DFT results

r²SCAN+rVV10//rev-vdW-DF2 run on bond scission of adsorbed AlF3 that gives AlF2* and F* on platinum (111) (remark: this method puts whole depositions too far uphill) finished: reaction energy (each species adsorbed separately) = 1.18 eV
RPBE//rev-vdW-DF2 run on ligand dissociation step *Al(N(CH3)2)3 → *Al(N(CH3)2)2 + *N(CH3)2 over the Al–Ru-terminated RuAl (110) facet (remark: this method puts whole depositions too far uphill) finished: reaction energy (each species adsorbed separately) = 0.27 eV
rev-vdW-DF2 on r²SCAN+rVV10 geometries run on amorphous SiO2 of low density, reaction Si-O + H2 → Si-H + H-O of one molecule with one Si-O bond, at one 1.63 Å bond picked for a low transition state, with the attacked Si bonded to 4 O, and the leaving O to 2 Si at an angle of 125° to the bond (remark: the same calculation in r2SCAN+rVV10 missed its lab check on reaction energies; the glass is a bond-switching model) finished: reaction energy (from the free gas and the empty glass, negative if favourable) = 0.83 eV
r²SCAN+rVV10 run on hydrogenated a-C containing 36 atom % H (C96H54 supercell), reaction C=C + HCl → C(Cl)-CH of one molecule with one C=C bond, at one 1.37 Å bond picked for a low product, with the attacked C bonded to 1 H and 2 C, and the double bond's other C to 3 C at angles of 108° and 127° to the bond (remark: this method missed its lab check on reaction energies; the glass is a bond-switching model) finished: reaction energy (from the free gas and the empty glass, negative if favourable) = -1.66 eV
r²SCAN on r²SCAN+rVV10 geometries run on La2Si2O7 (amorphous), reaction La-O + NH3 → La-NH2 + H-O of one molecule with one La-O bond, for one 2.43 Å bond chosen as representative, with 8 O around the La under attack and 1 Si plus 2 La around the leaving O, at 108° and 157° to the bond (remark: the same calculation in r2SCAN+rVV10 missed its lab check on reaction energies; a learned potential made the glass; other bonds change too; the search is unsure in glasses with a metal; includes a lasting rearrangement of the glass) finished: reaction energy (from the free gas and the empty glass, negative if favourable) = 1.28 eV
r²SCAN+rVV10//rev-vdW-DF2 run on (CH3)3CNH2(ads) → CH3C(CH3)CH3(ads) + NH2(ads) on mixed-terminated (Hf/N) HfN(100) (remark: not checked against measurements) finished: reaction energy (each species adsorbed separately) = -1.10 eV
HSE06-D3(BJ)//r²SCAN+rVV10 run on clean In0.5Ga0.5As(110) slab, etch step (*AsH)(*Br)2GaBr → the surface without it + GaBr3(g) (GaBr3 leaving; once the site has reacted with 3 HBr), lateral cell area of 1.46 nm² (remark: not checked against measurements; the alloy is an ordered stand-in) finished: reaction energy (to the separated products) = 1.98 eV
rev-vdW-DF2 run on ligand dissociation step on Ir(100) (BHOC(CF3)(CHC(CF3)(O))* → hfac* + BH*), hfac: hexafluoroacetylacetonate (remark: not checked against measurements) finished: reaction energy (each species adsorbed separately) = -0.44 eV
rev-vdW-DF2 run on reaction AlH2(acac)* → AlH2* + acac* on Al/Cu-terminated η2-CuAl(001) (axes b < c < a), acac: acetylacetonate (remark: this method puts whole depositions too far uphill) finished: reaction energy (each species adsorbed separately) = 0.92 eV
rev-vdW-DF2 run on C2H2* → CHC* + H* on the Si/Ti-terminated C54-TiSi2(131) surface (lattice parameters a < b < c) (remark: not checked against measurements) finished: reaction energy (each species adsorbed separately) = 0.58 eV
optB88-vdW//rev-vdW-DF2 run on step CH3CH2OH* → CH2CH2OH* + H* on TMM-precovered Ru(0001) (2.9 TMM/nm²), 1.02 nm² cell, tmm: trimethylenemethane (remark: not checked against measurements) finished: reaction energy (each species adsorbed separately) = 0.68 eV
rev-vdW-DF2//r²SCAN+rVV10 run on Ge(111) with one F bonded to every outermost Ge atom, etch step (*Ge)GeF3 + F(g) → *Ge• + GeF4(g) (F• breaking the last Ge-Ge back bond; once the site has reacted with 2 F2), lateral cell area of 1.25 nm² (remark: not checked against measurements; an adsorbed atom starts beneath the surface; its electronic state is in doubt) finished: reaction energy (from the separated reactants to the separated products) = -3.42 eV, reaction energy (from the separated reactants to the adsorbed products, before desorption) = -3.75 eV, desorption energy of the gaseous product = 0.33 eV
rev-vdW-DF2 on r²SCAN+rVV10 geometries run on amorphous GeSe2, reaction Ge-Se + HBr → Ge-Br + H-Se of one molecule with one Ge-Se bond, at one 2.65 Å bond picked as typical, with the attacked Ge bonded to 3 Se, and the leaving Se to 3 Ge at angles of 97° and 105° to the bond (remark: the same calculation in r2SCAN+rVV10 missed its lab check on reaction energies; a learned potential made the glass; the attacked bond doesn't fully break) finished: reaction energy (from the free gas and the empty glass, negative if favourable) = 0.44 eV
rev-vdW-DF2 run on reaction SiH3CH3* → CH3* + SiH3* on Ni/Si-terminated NiSi(111) precovered with 1.9 (EtCp) per nm², simulation cell of 1.54 nm² in the surface plane (remark: not checked against measurements) finished: reaction energy (each species adsorbed separately) = -1.17 eV
r²SCAN on r²SCAN+rVV10 geometries run on organosilicate glass (SiCOH) with CH2 as a quarter of its bridges (modelled as Si32C16O48H32), reaction Si-C + H2S → Si-SH + H-C of one molecule with one Si-C bond, lowest found in a search over such bonds (remark: the same calculation in r2SCAN+rVV10 missed its lab check on reaction energies; the glass is a bond-switching model) finished: reaction energy (from the free gas and the empty glass, negative if favourable) = -0.35 eV
optB88-vdW//rev-vdW-DF2 run on surface dissociation step CH3N* + * → CH2N* + H* on Co/Si-terminated CoSi2(110) (remark: not checked against measurements) finished: reaction energy (each species adsorbed separately) = 0.77 eV